We ran r²SCAN on the (010) surface of Ti₅In (space group Cmmm, orthorhombic) (12.5 Å slab) and found that its average nearest-neighbor distance is 2.836 Å, its slab thickness d between the centres of the outermost atoms is 10.32 Å and its shortest interatomic distance is 2.813 Å.